* LaTi2Ni (P4/mmm): PET-OMat-S (machine-learned potential) (remark: without LO-TO splitting) highest zone-center phonon 224 cm-1
* FrK2I2Cl (Cm): TM electron effective mass 0.38 m_e
* ScLiSe2 (P-3m1): GGA-PBEsol elastic constant C13 17.12 GPa, elastic constant C33 86.82 GPa, elastic constant C44 27.89 GPa, Poisson's ratio (Hill average) 0.215, longitudinal speed of sound in a polycrystal 4.649 km/s, transverse speed of sound in a polycrystal 2.801 km/s
* Pt3AuZn4 (P4/mmm): GGA-PBEsol formation energy -0.48 eV/atom